DFT results

We ran GW (G0W0 from r2SCAN) on AgZnAsS4 in I-4 and found that its calculated smallest direct gap is 3.014 eV.
We ran PBEsol on SnHfO3 in P21/m (remark: without LO-TO splitting) and found that its highest zone-center phonon is 672 cm⁻¹.